First-principles data

1. Ir(111), with a quarter layer of O in fcc hollows (2×2), surface Ir atom (bonded to 9 Ir, and to O of the adsorbate; 1.2 Å below the adsorbate-free surface's top heavy atom) beside intact adsorbed OH, coverage 0.98 per nm²: r2SCAN+rVV10 minimum bond distance r_min(Ir–Ir) 2.70 angstrom, maximum Ir–Ir bond length 2.74 angstrom, Ir–O(ads) bond length 1.95 angstrom